First-principles data

Q: What does optB88-vdW//rev-vdW-DF2 give for MoI<sub>2</sub>* → MoI* + I* on the Mo/Si-terminated (110) surface of tetragonal MoSi<sub>2</sub> (remark: this method puts whole depositions too far uphill)?
A: The reaction energy for separately adsorbed reactants and products is 0.64 eV.